First-principles data

[HISS] Ga vacancy near the interface of Al2O3 on GaN(0001), 3.4 Å deep in GaN from interface 1, the Ga-polar (0001) face of GaN in contact with Al2O3, 4-fold N coordinated (remark: one site in one model; a metastable level in HSE06; the same calculation in HSE06 missed its lab check): trap energy ET − EV for the 0/-1 transition, with respect to the GaN valence band = 2.03 eV, trap energy ET − EV for the -1/-2 transition, with respect to the GaN valence band = 2.28 eV
[HSE06] nitrogen vacancy (V_N) in the vicinity of the SiO2/GaN(1-100) interface, at a depth of 0.6 Å in the GaN from interface 2, with 3 Ga + 1 Si as nearest neighbors (remark: one site in one model; the defect moves or rebonds away from this site; this method missed its lab check): trap energy ET − EV for the +1/-1 transition, with respect to the GaN valence band = 3.10 eV, depth of the (+1/-1) level below the GaN conduction band minimum = 0.11 eV, trap energy ET − EV for the +1/-1 transition, with respect to the a-SiO2 valence band = 4.37 eV, energy from the +1/-1 transition level up to the amorphous SiO2 CBM = 3.10 eV
[r2SCAN] near-interface interstitial H atom in the pseudomorphic Al0.25Ga0.75N-on-GaN(0001) stack, 2.5 Å into the Al0.25Ga0.75N from interface 1, the Ga face, (0001), of GaN against Al0.25Ga0.75N, bonded to 1 Ga + 1 N at charge +1, bonded to 1 Al + 2 Ga at charge -1 (remark: one site in one model; one charge is only metastable; its depth differs with its charge; the same calculation in HSE06 missed its lab check): trap energy ET − EV for the +1/0 transition, with respect to the GaN valence band = 2.94 eV
[HSE06] N3≡Ga• dangling bond near the Si3N4/GaN polar-face interfaces, interface 1 (Si3N4 on Ga-polar GaN(0001)), 0.6 Å into the GaN (remark: one site in one model; the defect moves or rebonds away from this site; this method failed its lab check on Si and SiC): trap energy ET − EV for the +1/-1 transition, with respect to the GaN valence band = 2.44 eV, depth of the (+1/-1) level below the GaN conduction band minimum = 0.78 eV, trap energy ET − EV for the +1/-1 transition, with respect to the a-Si3N4 valence band = 1.90 eV, energy from the +1/-1 transition level up to the amorphous Si3N4 CBM = 2.54 eV